Computed values

We ran r2SCAN+rVV10 on MgCp2 adsorbed on bare monoclinic HfO2(001) (coverage 0.95 per nm², intact) (remark: partly dissociated, with a bond stretched by over 18%; the surface is metastable, as it has a lower form; a bond of the surface opens) and found that its length of the shortest adsorbate-to-surface C-Hf bond is 2.42 angstrom, its length of the shortest adsorbate-to-surface Mg-O bond is 2.00 angstrom, its maximum change in Mg–C bond length upon adsorption is 1.486 angstrom, its maximum change in C–C bond length upon adsorption is -0.035 angstrom and its maximum change in C–H bond length upon adsorption is 0.017 angstrom.